DFT results

Task: estimate the r2SCAN result for TiTe in Pnma.
Answer: electronic density of states near the Fermi level (within about 0.4 eV) 0.688 states/eV per atom and Γ-point frequency of the computational cell's topmost phonon branch 250.0 cm^-1